Simulation summary

formula  space group  case  method  remark  result
Al2TeO6  P-31m  -  HSE06 hybrid DFT  -  calculated E$_g$ 3.6 eV
Tb2MgZrO6  P21/c  -  r2SCANh  -  mean atomic volume 12 Å³/atom
tetragonal Ba$_3$Mg$_4$Ru$_2$  I4/mcm, no. 140  -  r2SCAN+rVV10  -  mean atomic volume 30 Å³/atom
T2-MgAl$_2$C$_2$  -  -  HSE06+D3  -  calculated E$_g$ 2.5 eV
monoclinic TiTa$_5$Re$_{10}$N$_{24}$  C2, no. 5  -  r2SCAN meta-GGA  -  density ρ 11.88 g/cm3; cohesive energy 6.41 eV atom⁻¹; electronic DOS g(E$_F$) 0.214 per eV per atom
monoclinic Mg$_4$Zn$_4$P$_{12}$ON$_{24}$  Cm, no. 8  -  r2SCAN+rVV10  -  density ρ 3.44 g/cm3; decomposition energy (negative if stable) 83 meV atom⁻¹; cohesive energy 4.67 eV atom⁻¹
rhombohedral ThPI  R$\bar{3}$m, no. 166  -  r2SCAN meta-GGA  -  density ρ 6.02 g/cm3; decomposition energy (negative if stable) 71 meV atom⁻¹; cohesive energy 5.00 eV atom⁻¹
monoclinic Pt$_2$GaGe  P2$_1$/c, no. 14  -  r2SCAN meta-GGA  -  net magnetic moment μ 0.0 μB/atom
wurtzite-derived Zn$_3$WN$_4$  -  -  HSE06 hybrid DFT  -  calculated E$_g$ (direct) 4.04 eV; density ρ 7.36 g/cm3; decomposition energy (negative if stable) -126 meV atom⁻¹
tetragonal W$_{17}$InAs$_2$  I$\bar{4}$m2, no. 119  -  r2SCAN meta-GGA  with most of the surface rearranged  Wulff shape elongation 1; particle flatness (Wulff model) 10.35; dominant facet family's share of the equilibrium crystal shape (ECS) area 84 %; area-averaged γ of the equilibrium crystal shape (ECS) 0.64 J/m^2; degree of sphericity of the equilibrium crystal habit 0.43
orthorhombic CaGe$_2$O$_5$  Pbcn, no. 60  -  HSE06 hybrid DFT  -  calculated E$_g$ (direct) 4.36 eV
orthorhombic TaNbIr  Cmmm, no. 65  (001) face  r2SCAN meta-GGA  on the Nb6Ir5 side of (001), with the saddle 0.02 eV below the gas  r2SCAN E$_{act}$ for surface dissociation of CH$_4$ (gas-phase initial state) 0.00 eV
B2 RuSi  -  (110) face, sites: 1  RPA, on RPBE's structures  -  ΔE_H* (RPA) -0.12 eV
monoclinic K$_2$VSeO$_5$F  P2$_1$/c, no. 14  -  derived from HSE06, and from the study of self-trapping (r2SCAN, with the carrier's self-interaction removed), with any spin-orbit correction  -  calculated bandgap with any SOC correction, minus the depth of the hole polaron level 2.10 eV
orthorhombic Ti$_3$CuAu$_2$  Pmma, no. 51  (021) face  r2SCAN meta-GGA  -  work function Φ 3.8 eV
monoclinic MoZn$_3$In$_8$Sn$_4$Sb$_{15}$Se  Cm, no. 8  -  r2SCAN+rVV10  -  mean atomic volume 32 Å³/atom
rhombohedral KMo$_6$S$_8$  R$\bar{3}$, no. 148  -  r2SCAN meta-GGA  -  formation energy -0.9 eV atom⁻¹
tetragonal CaCoN  P4/mmm, no. 123  -  r2SCAN meta-GGA  -  density ρ 4.16 g/cm3; decomposition energy (negative if stable) 23 meV atom⁻¹; cohesive energy 4.55 eV atom⁻¹
orthorhombic Ta$_3$Co$_3$GaSiAs  P2$_1$2$_1$2$_1$, no. 19  (120) face, non-spin-polarized  r2SCAN meta-GGA  -  work function Φ 4.5 eV
Tc3Ge  C2/m  -  r2SCAN meta-GGA  -  density ρ 10.87 g/cm3; decomposition energy (negative if stable) 4 meV atom⁻¹; cohesive energy 5.75 eV atom⁻¹; electronic DOS g(E$_F$) 0.59 per eV per atom
Cd4TeSe3  I-42m  (103) surface  r2SCAN meta-GGA  -  surface energy σ 0.5 J/m^2
orthorhombic Li$_{10}$PbHg$_5$Sn$_4$Te$_{20}$  I222, no. 23  -  r2SCAN+rVV10  -  net magnetic moment μ 0.0 μB/atom
hexagonal K$_2$Hg  P6$_3$/mmc, no. 194  (20$\bar{2}$1) face  r2SCAN+rVV10  -  work function Φ 2.4 eV
tetragonal MnO$_2$  I4/m, no. 87  -  r2SCAN+U  -  modulus of elasticity in shear 51 GPa; modulus of elasticity 136 GPa